Task: estimate the RPA@r²SCAN result for rhombohedral potassium scandium telluride KScTe2 [No. 166].
Answer: enthalpy of formation -1.46 eV/atom

Task: estimate the SevenNet-0 (machine-learned potential) result for rhombohedral Li2NbAsO6 [No. 148].
Answer: enthalpy of formation -1.98 eV/atom

Q: What does optB86b-vdW give for trigonal sodium lithium beryllium phosphide NaLiBe2P2 [No. 164]?
A: The enthalpy of formation is -0.55 eV/atom.

Q: What does BEEF-vdW give for orthorhombic Hf3CN2 [No. 71]?
A: The enthalpy of formation is -1.51 eV/atom.

Q: What does HSE06 give for triclinic Ta3NbAs4O4 [No. 1]?
A: The enthalpy of formation is -1.32 eV/atom.

Q: What does LDA give for Zr2V2CN3 [Cmmm]?
A: The enthalpy of formation is -1.42 eV/atom.

Task: estimate the GGA-PBEsol result for tetragonal Ti-Ga-Al compound TiGaAl [No. 129].
Answer: enthalpy of formation -0.36 eV/atom

Q: What does GGA-PBEsol give for TiCu2Al [P4/mmm]?
A: The enthalpy of formation is -0.18 eV/atom.

Task: estimate the r²SCAN result for monoclinic potassium gold chloride K5AuCl4 [No. 12].
Answer: enthalpy of formation -1.83 eV/atom

Q: What does r²SCAN give for mazorite (Ba3P2O8)?
A: The enthalpy of formation is -3.15 eV/atom.
In experiments on it, the formation enthalpy is -998 kcal/mol (298 K).

Task: estimate the HSE06 result for orthorhombic Sr-Ag-Hg compound Sr2AgHg [No. 38].
Answer: enthalpy of formation -0.40 eV/atom

Q: What does BEEF-vdW give for rhombohedral Sc2NO [No. 166]?
A: The enthalpy of formation is -2.53 eV/atom.

Q: What does HSE06 give for MnFe2Al3 [P4/mmm]?
A: The enthalpy of formation is 0.06 eV/atom.

Q: What does r²SCAN give for monoclinic Ba3SrZn2P2Sb2 [No. 6]?
A: The enthalpy of formation is -1.08 eV/atom.

Task: estimate the GGA-PBEsol result for InAlSb2 [Cmmm].
Answer: enthalpy of formation 0.08 eV/atom

Task: estimate the GGA-PBEsol result for tetragonal Mo-W-Pt compound MoWPt8 [No. 83].
Answer: enthalpy of formation -0.29 eV/atom

Task: estimate the rSCAN result for tetragonal Sr2CaBN3 [No. 123].
Answer: enthalpy of formation -1.13 eV/atom

Task: estimate the MACE-MPA-0 (machine-learned potential) result for rhombohedral potassium silver arsenide K3Ag3As2 [No. 166].
Answer: enthalpy of formation -0.37 eV/atom

Task: estimate the AM05 result for orthorhombic Rb2GeAs2 [No. 72] (remark: doubtful: it includes the strain energy of another functional's geometry).
Answer: enthalpy of formation -0.46 eV/atom

Q: What does LAK give for tetragonal Mg-Nb-Ir compound Mg3NbIr4 [No. 123]?
A: The enthalpy of formation is -0.66 eV/atom.

Q: What does RPA@r²SCAN give for rhombohedral Y2NO [No. 166]?
A: The enthalpy of formation is -2.57 eV/atom.

Task: estimate the r²SCAN result for Si3As4 [P63/m].
Answer: enthalpy of formation 0.18 eV/atom

Task: estimate the GGA-PBEsol result for rhombohedral Hf3ON [No. 160].
Answer: enthalpy of formation -1.77 eV/atom

Q: What does HSE06 give for tetragonal potassium calcium tantalum oxide K2CaTa2O7 [No. 139] (remark: doubtful: it includes the strain energy of another functional's geometry)?
A: The enthalpy of formation is -2.83 eV/atom.

Task: estimate the GGA-PBEsol result for monoclinic osmium ruthenium selenide OsRuSe4 [No. 14].
Answer: enthalpy of formation -0.37 eV/atom

Task: estimate the HSE06 result for trigonal Ta-W compound Ta5W4 [No. 164].
Answer: enthalpy of formation -0.10 eV/atom

Q: What does GGA-PBEsol give for AlNb2GaSb2 [P-4m2]?
A: The enthalpy of formation is -0.30 eV/atom.

Task: estimate the r²SCAN result for cubic calcium magnesium selenide CaMg7Se8 [No. 216].
Answer: enthalpy of formation -1.52 eV/atom

Q: What does r²SCAN+rVV10 give for tetragonal Mg-Ni-Pt-Pd compound Mg6NiPtPd4 [No. 139]?
A: The enthalpy of formation is -0.63 eV/atom.

Task: estimate the rSCAN result for Lu2PdAl6 [P-3m1] (remark: doubtful: it includes the strain energy of another functional's geometry).
Answer: enthalpy of formation -0.56 eV/atom

Task: estimate the r²SCAN result for monoclinic Cd6Te3S2Se [No. 8].
Answer: enthalpy of formation -0.66 eV/atom

Task: estimate the r²SCAN result for cubic V-Ti compound VTi3 [No. 225].
Answer: enthalpy of formation 0.10 eV/atom